- hexagonal Ca5Sb3 [No. 193]: r²SCAN+rVV10 density 3.85 g/cm3, decomposition energy (negative if stable) 10 meV atom⁻¹, cohesive energy 3.62 eV per atom, electronic density of states at the Fermi level N(E_F) 0.10 per eV per atom
- cubic Mg3ZnSe4(211) surface [No. 215]: r²SCAN+rVV10 surface formation energy 0.81 J/m2
- CdZn4Te4S [Imm2], interstitial Li: r²SCAN+rVV10 (remark: may include the filling of a band) Li binding energy (one added atom) -0.47 eV, intercalation voltage for one added Li atom -0.47 V
- monoclinic BaSr4O5 [No. 12]: r²SCAN+rVV10 volume 17.8 Å^3/atom
- chalcopyrite zinc germanium arsenide [No. 122], neutral vacant Zn site (Va_{Zn}): r²SCAN+rVV10 vacancy-induced change in total magnetic moment 0.00 μ_B
- monoclinic SrLaMgSbO6 [No. 4]: r2SCAN meta-GGA net magnetization 0.00 Bohr magnetons per atom
- monoclinic PrAsO3 [No. 14]: HSE06 hybrid DFT (remark: 4f levels left out) theoretical minimum direct energy gap 4.96 eV, theoretical E_g (with SOC) 4.91 eV
- BaZn(SeO3)2 [P21/c]: HSE06 hybrid DFT theoretical E_g 5.12 eV [experimental value: BaZn(SeO3)2 (phase not stated): optical gap = 3.8 eV (monoclinic)]